Calculated properties

We ran r²SCAN with HSE06 band edges on F vacancy in Li2GeF6 (P42/mnm) (site 4f at 0.28 0.28 0) and found that its luminescence band width at 300 K for capture of a hole by the defect with charge 0 is 1.00 eV.

When In on Zr's site in HfZrO4 (Cmmm) is calculated with DFT-HSE06 (remark: further charges may be stable), the spectral width of the emission at T = 300 K (e⁻ capture, initial q = 0) is 0.74 eV.